DFT results

α-quartz SiO2(0001) with 9.7 geminal silanols per nm² after addition of 4.2 HCl per nm², recoil ejection of Cl from the surface, kick along the outward normal to the Cl atom, which has no covalent bonds to the surface and lies 1.03 Å below the highest atom, 1.44 nm² cell at 0 K, one trajectory after a recoil of 2.07 eV, the departing fragment being the kicked atoms with any ligands that hung on them, less any that have broken away; r²SCAN molecular dynamics (remark: may be off, as the trajectory didn't conserve energy well); rise of the leaving fragment at t = 155.8 fs: 3.52 angstrom; rise of the leaving fragment at t = 193.09 fs: 4.01 angstrom; rise of the leaving fragment at t = 243.39 fs: 4.51 angstrom; rise of the leaving fragment at t = 294.81 fs: 5.00 angstrom; rise of the leaving fragment at t = 342.34 fs: 5.50 angstrom; rise of the leaving fragment at t = 394.16 fs: 6.01 angstrom
rearranged form of bare monoclinic HfO2(001), then modified (O replaced by 2 Cl: 2.8 per nm²), recoil ejection of HfCl from the surface, kick along the outward normal to the group HfCl as a whole with ligands that it shared with its neighbours, which has 5 Hf-O, 1 Hf-Cl and 1 Cl-Hf bonds to the surface and whose Hf lies 3.62 Å below the highest atom, 1.06 nm² cell at 0 K, one trajectory after a recoil of 25.31 eV, the departing fragment being the kicked atoms with any ligands that hung on them, less any that have broken away; r²SCAN molecular dynamics; rise of the leaving fragment at t = 10.66 fs: 0.50 angstrom; rise of the leaving fragment at t = 22.89 fs: 1.04 angstrom; rise of the leaving fragment at t = 36.2 fs: 1.57 angstrom; rise of the leaving fragment at t = 48.23 fs: 2.01 angstrom; rise of the leaving fragment at t = 63.84 fs: 2.53 angstrom; rise of the leaving fragment at t = 80.13 fs: 3.01 angstrom
surface of amorphous InGaZnO4, initially bare, where 7.7 O per nm² are each replaced by 2 F, recoil ejection of InF from the surface, kick along the outward normal to the group InF as a whole with ligands that it shared with its neighbours, which has 2 In-O, 3 In-F and 1 F-Zn bonds to the surface and whose In lies 1.78 Å below the highest atom, 1.16 nm² cell at 0 K, one trajectory after a recoil of 9.486 eV, the departing fragment being the kicked atoms with any ligands that hung on them, less any that have broken away; r²SCAN molecular dynamics (remark: may be off, as the trajectory didn't conserve energy well; a learned potential made the glass); rise of the leaving fragment at t = 157.57 fs: 3.51 angstrom; rise of the leaving fragment at t = 214.37 fs: 4.02 angstrom; rise of the leaving fragment at t = 289.99 fs: 4.52 angstrom
MoS2 monolayer with S partially exchanged for Cl (8.6 × 10¹⁴ cm⁻²), recoil ejection of MoCl from the surface, collective outward surface-normal recoil of 12.84 eV on MoCl with its co-shared ligands, 3 Mo-S, 2 Mo-Cl and 2 Cl-Mo substrate bonds, Mo 1.97 Å below the highest atom, 1.40 nm² cell, 0 K, one trajectory, ejecta = kicked atoms and ligands that came along, less those that separated; r²SCAN molecular dynamics; rise of the leaving fragment at t = 147.56 fs: 3.56 angstrom; rise of the leaving fragment at t = 177.28 fs: 4.01 angstrom; rise of the leaving fragment at t = 219.75 fs: 4.51 angstrom; rise of the leaving fragment at t = 270.71 fs: 5.04 angstrom; rise of the leaving fragment at t = 314.7 fs: 5.52 angstrom; rise of the leaving fragment at t = 369.91 fs: 6.03 angstrom
wurtzite ZnO (10-10) slab, initially bare and then modified by exchanging O for 2 F (0.7 per nm²), recoil ejection of Zn from the surface, kick along the outward normal to the Zn atom, which has 2 Zn-O and 2 Zn-F bonds to the surface and lies 1.36 Å below the highest atom, 1.34 nm² cell at 0 K, one trajectory after a recoil of 9.324 eV, the departing fragment being the kicked atoms with any ligands that hung on them, less any that have broken away; r²SCAN molecular dynamics; rise of the leaving fragment at t = 117.8 fs: 3.55 angstrom; rise of the leaving fragment at t = 144.04 fs: 4.04 angstrom